Within LDA, B/Ta co-substituted anatase TiO$_{2}$ with 1 B and 1 Ta on the Ti sublattice per 8 f.u. (lowest arrangement found, stress-free, space group P1, the ideal anatase cell's axes a ≤ b) (remark: not checked against measurements; the cell is polar, so this may be a frozen ferroelectric's response; includes local shifts around the defects) is found to have a P$_{ionic}$ from formal oxidation states of 21.8 μC/cm².

Within PBEsol, Lu/Ta co-substituted anatase TiO$_{2}$ with 1 Lu and 1 Ta on the Ti sublattice per 8 f.u. (lowest arrangement found, stress-free, space group P2, the ideal anatase cell's axes a ≤ b) (remark: not checked against measurements; functionals disagree on whether it's polar; the cell is polar, so this may be a frozen ferroelectric's response; includes local shifts around the defects) is found to have a P$_{ionic}$ from formal oxidation states of 3.6 μC/cm².

Dy-doped anatase TiO$_{2}$ with 2 Dy substituting for Ti and 1 oxygen vacancy per 12 formula units (lowest arrangement found, stress-free, space group P1, the ideal anatase cell's axes a ≤ b) was studied in PBEsol (remark: not checked against measurements; the anatase cell is partly reconstructed; the cell is polar, so this may be a frozen ferroelectric's response; includes local shifts around the defects), where its P$_{ionic}$ from formal oxidation states equals 23.0 μC/cm².

Within LDA, SrHfO$_{3}$ perovskite with 2 Nb on Hf sites and 1 strontium vacancy per 8 f.u. (lowest arrangement found, stress-free, space group P1, pseudocubic axes a ≤ b ≤ c) (remark: not checked against measurements; the cell is polar, so this may be a frozen ferroelectric's response; includes local shifts around the defects) is found to have a P$_{ionic}$ from formal oxidation states of 4.3 μC/cm².

Within r²SCAN+rVV10, Er-doped anatase TiO$_{2}$ with 2 Er substituting for Ti and 1 oxygen vacancy per 16 formula units (lowest arrangement found, stress-free, space group P1, the ideal anatase cell's axes a ≤ b) (remark: not checked against measurements; the anatase cell is probably only metastable; functionals disagree on whether it's polar; the cell is polar, so this may be a frozen ferroelectric's response; includes local shifts around the defects) is found to have a P$_{ionic}$ from formal oxidation states of 2.5 μC/cm².

Within PBEsol, La-doped anatase TiO$_{2}$ with 2 La substituting for Ti and 1 oxygen vacancy per 24 formula units (lowest arrangement found, stress-free, space group Pmm2, the ideal anatase cell's axes a ≤ b) (remark: not checked against measurements; the anatase cell is partly reconstructed; an anion lies between two sites, so this means little; the cell is polar, so this may be a frozen ferroelectric's response; includes local shifts around the defects) is found to have a P$_{ionic}$ from formal oxidation states of 25.2 μC/cm².

Within PBEsol, perovskite SrTiO$_{3}$ with 1 Ti replaced by Zr in a supercell of 4 formula units ((001) film clamped to the lattice of SrMoO3, space group P1, pseudocubic axes a ≤ b) (remark: not checked against measurements; for one orientation of the dopants; the cell is polar, so this may be a frozen ferroelectric's response; omits the quantum motion that keeps real SrTiO3 non-polar; includes local shifts around the defects) is found to have a P$_{ionic}$ from formal oxidation states of 17.0 μC/cm².

rutile TiO2 with 2 In for Ti and 1 W for Ti in 8 formula units (lowest arrangement found, stress-free, space group Imm2, the ideal rutile cell's axes a ≤ b) was studied in r²SCAN+rVV10 (remark: not checked against measurements; the cell is polar, so this may be a frozen ferroelectric's response; undoped rutile TiO2 comes out much too soft; includes local shifts around the defects), where its P$_{ionic}$ from formal oxidation states equals 13.7 μC/cm².

rutile-type TiO$_{2}$ ((100) film at +2% biaxial strain, space group Pnn2, the ideal rutile cell's axes) was studied in r²SCAN+rVV10 (remark: not checked against measurements; functionals disagree on how polar it is; the cell is polar, so this may be a frozen ferroelectric's response; undoped rutile TiO2 comes out much too soft), where its P$_{ionic}$ from formal oxidation states equals 15.7 μC/cm².

Within r²SCAN+rVV10, perovskite SrTiO$_{3}$ with 2 Ti replaced by Hf in a supercell of 8 formula units (one quasi-random cell, stress-free, space group Cc, pseudocubic axes a ≤ b ≤ c) (remark: not checked against measurements; functionals give different space groups; the cell is polar, so this may be a frozen ferroelectric's response; omits the quantum motion that keeps real SrTiO3 non-polar; includes local shifts around the defects) is found to have a P$_{ionic}$ from formal oxidation states of 13.8 μC/cm².

perovskite-type SrTiO$_{3}$ ((111) film at 0% biaxial strain, space group Cc, pseudocubic axes a ≤ b ≤ c) was studied in PBEsol (remark: not checked against measurements; functionals disagree on whether it's polar; the cell is polar, so this may be a frozen ferroelectric's response; its symmetry isn't settled; omits the quantum motion that keeps real SrTiO3 non-polar), where its P$_{ionic}$ from formal oxidation states equals 13.4 μC/cm².

perovskite SrTiO3 with 4 Ba for Sr in 8 formula units (one quasi-random cell, (001) film at -3% biaxial strain, space group P42mc, pseudocubic axes a ≤ b) was studied in PBEsol (remark: not checked against measurements; for one orientation of the dopants; the cell is polar, so this may be a frozen ferroelectric's response; omits the quantum motion that keeps real SrTiO3 non-polar; includes local shifts around the defects), where its P$_{ionic}$ from formal oxidation states equals 37.3 μC/cm².

TiO$_{2}$:Al (rutile, 2 Al_Ti + 1 V_O in 16 f.u.) (lowest arrangement found, (101) film clamped to the lattice of IrO2, space group P1, the ideal rutile cell's axes) was studied in PBEsol (remark: not checked against measurements; the rutile cell can't hold a distortion that may lower it; functionals give different space groups; for one orientation of the dopants; the cell is polar, so this may be a frozen ferroelectric's response; undoped rutile TiO2 comes out much too soft; includes local shifts around the defects), where its P$_{ionic}$ from formal oxidation states equals 8.9 μC/cm².

Within PBEsol, rutile-type TiO$_{2}$ ((110) film strained 50% of the way to the lattice of IrO2, space group Cmm2, the ideal rutile cell's axes a ≤ b) (remark: not checked against measurements; the cell is polar, so this may be a frozen ferroelectric's response; undoped rutile TiO2 comes out much too soft) is found to have a P$_{ionic}$ from formal oxidation states of 29.2 μC/cm².

Within LDA, anatase TiO2 with 2 Sc for Ti and 1 O vacancy in 12 formula units (lowest arrangement found, stress-free, space group P1, the ideal anatase cell's axes a ≤ b) (remark: not checked against measurements; the cell is polar, so this may be a frozen ferroelectric's response; includes local shifts around the defects) is found to have a P$_{ionic}$ from formal oxidation states of 4.4 μC/cm².

rutile TiO2 ((100) film strained 50% of the way to the lattice of RhO2, space group Pnnm, the ideal rutile cell's axes) was studied in LDA (remark: not checked against measurements; functionals disagree on whether it's polar; undoped rutile TiO2 comes out much too soft), where its P$_{ionic}$ from formal oxidation states equals 0.0 μC/cm².

Er/Ta co-substituted anatase TiO$_{2}$ with 1 Er and 1 Ta on the Ti sublattice per 8 f.u. (lowest arrangement found, stress-free, space group P1, the ideal anatase cell's axes a ≤ b) was studied in PBEsol (remark: not checked against measurements; the cell is polar, so this may be a frozen ferroelectric's response; includes local shifts around the defects), where its P$_{ionic}$ from formal oxidation states equals 4.4 μC/cm².

anatase TiO2 with 2 Y for Ti and 1 O vacancy in 12 formula units (lowest arrangement found, stress-free, space group P1, the ideal anatase cell's axes a ≤ b) was studied in PBEsol (remark: not checked against measurements; the cell is polar, so this may be a frozen ferroelectric's response; includes local shifts around the defects), where its P$_{ionic}$ from formal oxidation states equals 1.9 μC/cm².

Within r²SCAN+rVV10, perovskite SrTiO3 with 4 Ca for Sr in 8 formula units (one quasi-random cell, (110) film at +2% biaxial strain, space group P1, pseudocubic axes a ≤ b) (remark: not checked against measurements; the perovskite cell's tilts and polarity may come from its cation order; for one orientation of the dopants; the cell is polar, so this may be a frozen ferroelectric's response; omits the quantum motion that keeps real SrTiO3 non-polar; includes local shifts around the defects) is found to have a P$_{ionic}$ from formal oxidation states of 30.7 μC/cm².

Within PBEsol, TiO$_{2}$:Al (rutile, 2 Al_Ti + 1 V_O in 16 f.u.) (lowest arrangement found, (001) film at 0% biaxial strain, space group Cm, the ideal rutile cell's axes a ≤ b) (remark: not checked against measurements; functionals disagree on whether it's polar; the cell is polar, so this may be a frozen ferroelectric's response; undoped rutile TiO2 comes out much too soft; includes local shifts around the defects) is found to have a P$_{ionic}$ from formal oxidation states of 10.4 μC/cm².

perovskite-type BaTiO$_{3}$ ((111) film clamped to the lattice of SrRuO3, space group R3m, pseudocubic axes a ≤ b ≤ c) was studied in LDA (remark: not checked against measurements; the cell is polar, so this may be a frozen ferroelectric's response), where its P$_{ionic}$ from formal oxidation states equals 11.4 μC/cm².

Within PBEsol, perovskite-type CaTiO$_{3}$ ((001) film clamped to the lattice of SrMoO3, space group Pmn21, pseudocubic axes a ≤ b) (remark: not checked against measurements; the cell is polar, so this may be a frozen ferroelectric's response) is found to have a P$_{ionic}$ from formal oxidation states of 31.2 μC/cm².

perovskite BaTiO$_{3}$ with 6 Ti replaced by Zr in a supercell of 8 formula units (one quasi-random cell, stress-free, space group Cmc21, pseudocubic axes a ≤ b ≤ c) was studied in LDA (remark: not checked against measurements; the cell is polar, so this may be a frozen ferroelectric's response; includes local shifts around the defects), where its P$_{ionic}$ from formal oxidation states equals 7.6 μC/cm².

rutile-type TiO$_{2}$ with 1 N and 1 F substituted on the O sublattice per 16-formula-unit cell (lowest arrangement found, stress-free, space group Fmm2, the ideal rutile cell's axes a ≤ b) was studied in LDA (remark: not checked against measurements; functionals disagree on how polar it is; the cell is polar, so this may be a frozen ferroelectric's response; undoped rutile TiO2 comes out much too soft; includes local shifts around the defects), where its P$_{ionic}$ from formal oxidation states equals 3.7 μC/cm².